Compound & Space group & Theory & Calculated band gap [eV] & experimental value \\
\hline
zinc-blende boron phosphide & - & HSE06 & 2.1 & band gap = 2.0 eV (zinc blende) \\
CuAl & Pmmn, no. 59 & PBEsol & 0.0 & CuAl (C2/m): band gap = 0 eV (metallic, no gap) \\